Computed values

When MoMg3N4(001) [C2/m] (film thickness 12.1 Å) is calculated with DFT (PBEsol), the electron affinity is 2.43 eV.

When Se_P in a sheet of CaPS3 (1 out of 6) is calculated with HSE06 hybrid DFT (remark: doubtful: the cell's symmetry or starting geometry may have kept it from a lower structure), the electron affinity is 5.29 eV.

We ran PBEsol+D3(BJ) on a sheet of SrS2O6 [R3] (2 layers) and found that its electron affinity is 2.24 eV.

We ran optB86b-vdW on the (11-20) surface of RbHS [R3m] (7.7 Å film) and found that its electron affinity is 2.05 eV.

When In2FeS4(101) [I-42m] (film thickness 4.9 Å) is calculated with HSE06 hybrid DFT (remark: doubtful), the electron affinity is 4.26 eV.

When a thin film exposing the (0001) face of Ge3N4 (roughly 8 Å in thickness, outermost N sites occupied by Sb) is calculated with DFT-LDA, the electron affinity is 4.65 eV.

We ran r2SCAN meta-GGA on S_Te (3-fold site) in a sheet of Sb2Te3 (1 out of 36) (remark: doubtful) and found that its electron affinity is 4.31 eV.

When the (101) surface of CdO [I4/mcm] (8.0 Å film) is calculated with r2SCAN+rVV10, the electron affinity is 4.58 eV.

When the (100) surface of Mg2ZnS2Se [Cmc21] (11.9 Å film) is calculated with TM, the electron affinity is 3.01 eV.

When CaBaS2(11-20) [P63/mmc] (film thickness 8.3 Å) is calculated with HISS, the electron affinity is 1.42 eV.

When the (010) surface of InGa4P4As [Cm] (5.9 Å film) is calculated with DFT (PBEsol), the electron affinity is 4.96 eV.

When Zn6S5Te(100) [C2] (film thickness 5.8 Å) is calculated with DFT (PBEsol), the electron affinity is 3.75 eV.

We ran r2SCAN meta-GGA on InCuTe2(100) [Pmn21] (film thickness 11.0 Å) and found that its electron affinity is 4.00 eV.

When Zn2Ag3F8(110) [C2/m] (film thickness 11.1 Å) is calculated with r2SCAN meta-GGA, the electron affinity is 7.20 eV.

When the (001) surface of KInSe [Cmcm] (13.0 Å film) is calculated with r2SCAN meta-GGA, the electron affinity is 2.83 eV.

We ran r2SCAN+D3(BJ)-ATM on a 2D sheet of Ga2In2Se3Te [Pm] (3-layer stack) (remark: doubtful) and found that its electron affinity is 4.81 eV.

When Zr_Ti in a sheet of TiCl2 (1 out of 12) is calculated with DFT-LDA, the electron affinity is 3.51 eV.

We ran TASK on Mg2GeO4(010) [Pbam] (film thickness 9.0 Å) and found that its electron affinity is 1.25 eV.

We ran r2SCAN+D3(BJ) on a sheet of HfSn4S9Se [Cm] (2 layers) and found that its electron affinity is 5.58 eV.

We ran HISS+SOC on PdKCsH4(100) [I-4m2] (film thickness 12.1 Å) and found that its electron affinity is 1.44 eV.

We ran HSE06 hybrid DFT on Ag2GeS2Se(110) [Cmc21] (film thickness 12.0 Å) and found that its electron affinity is 4.26 eV.

We ran r2SCAN meta-GGA on K2RbI3(010) [Immm] (film thickness 10.7 Å) and found that its electron affinity is 1.26 eV.

We ran r2SCAN+rVV10 on the (100) surface of Ga2BN2P [Imm2] (8.0 Å film) and found that its electron affinity is 3.91 eV.

When SnPb4S5(100) [I4/m] (film thickness 9.3 Å) is calculated with r2SCAN meta-GGA (remark: doubtful: the cells may differ in a second way, such as a distortion that only some of them made, so their differences needn't come from the stated change), the electron affinity is 3.33 eV.